DFT results

[r²SCAN+rVV10] CaAg2BiSb (calcium silver bismuth antimonide) [P4/nmm]: quadrupole coupling size (Bi) = 375 MHz, highest NQR line (Bi) = 62.5 MHz, field gradient Vzz (Sb) = 7.65 ×10²¹ V/m², field gradient's asymmetry (Sb) = 0.00, quadrupole coupling size (Sb) = 100 MHz, highest NQR line (Sb) = 30.1 MHz
[r2SCAN] intermetallic Ag5In2Ga2 [C2/m]: quadrupole coupling size (Ga) = 28.3 MHz, highest NQR line (Ga) = 14.7 MHz
[r2SCAN] Sc2HfZr4Ti [P4/mmm]: quadrupole coupling size (Zr) = 4.75 MHz, highest NQR line (Zr) = 1.26 MHz, field gradient Vzz (Ti) = -0.77 ×10²¹ V/m², field gradient's asymmetry (Ti) = 0.23, quadrupole coupling size (Ti) = 4.62 MHz, highest NQR line (Ti) = 0.984 MHz
[r2SCAN] intermetallic SrCa2Au6 [Immm]: quadrupole coupling size (Ca) = 0.731 MHz, highest NQR line (Ca) = 0.151 MHz
[r2SCAN] intermetallic ScTi6Sn4 [R-3m]: quadrupole coupling size (Ti) = 21.4 MHz, highest NQR line (Ti) = 4.59 MHz
[r2SCAN] intermetallic NbVRh2 [P4/mmm]: quadrupole coupling size (V) = 2.24 MHz, highest NQR line (V) = 0.478 MHz, field gradient Vzz (Rh) = 2.64 ×10²¹ V/m², field gradient's asymmetry (Rh) = 0.07
[r2SCAN] LiMg2TcN4 [Pmn21]: quadrupole coupling size (Mg) = 2.81 MHz, highest NQR line (Mg) = 0.829 MHz, field gradient Vzz (Tc) = 2.91 ×10²¹ V/m², field gradient's asymmetry (Tc) = 0.91, quadrupole coupling size (Tc) = 9.07 MHz, highest NQR line (Tc) = 1.41 MHz
[r²SCAN+rVV10] BiCuPdTe3 (bismuth copper palladium telluride) [P212121]: quadrupole coupling size (Cu) = 12.5 MHz, highest NQR line (Cu) = 6.29 MHz
[r²SCAN+U] Sr2CoSbO6 [I4/mmm]: quadrupole coupling size (Co) = 144 MHz, highest NQR line (Co) = 30.9 MHz, field gradient Vzz (Sb) = 7.33 ×10²¹ V/m², field gradient's asymmetry (Sb) = 0.00, quadrupole coupling size (Sb) = 96.2 MHz, highest NQR line (Sb) = 28.9 MHz
[r²SCAN+rVV10] 1T-MoS2: quadrupole coupling size (S) = 6.96 MHz, highest NQR line (S) = 3.48 MHz
[r2SCAN] SrCaPdCu [Amm2]: quadrupole coupling size (Ca) = 1.44 MHz, highest NQR line (Ca) = 0.284 MHz, field gradient Vzz (Pd) = -4.05 ×10²¹ V/m², field gradient's asymmetry (Pd) = 0.73, quadrupole coupling size (Pd) = 64.6 MHz, highest NQR line (Pd) = 17.9 MHz
[r²SCAN+rVV10] KNH2 [P21/m]: quadrupole coupling size (N) = 3.82 MHz, highest NQR line (N) = 3.59 MHz, field gradient Vzz (H) = 3.78 ×10²¹ V/m², field gradient's asymmetry (H) = 0.13, quadrupole coupling size (H) = 0.261 MHz, highest NQR line (H) = 0.204 MHz
[r2SCAN] intermetallic Mg6Pd2Zn [P-3m1]: quadrupole coupling size (Zn) = 2.46 MHz, highest NQR line (Zn) = 0.737 MHz
[r2SCAN] intermetallic Ca2NiZn7 [P-4m2]: quadrupole coupling size (Ni) = 4.63 MHz, highest NQR line (Ni) = 2.32 MHz
[r2SCAN] Ca2Pd3CuGe4 [P-4m2]: quadrupole coupling size (Cu) = 5.57 MHz, highest NQR line (Cu) = 2.78 MHz
[r2SCAN] SrMgIrGe2 [I-4m2]: quadrupole coupling size (Mg) = 2.54 MHz, highest NQR line (Mg) = 0.763 MHz, field gradient Vzz (Ge) = 7.38 ×10²¹ V/m², field gradient's asymmetry (Ge) = 0.56, quadrupole coupling size (Ge) = 35.0 MHz, highest NQR line (Ge) = 5.68 MHz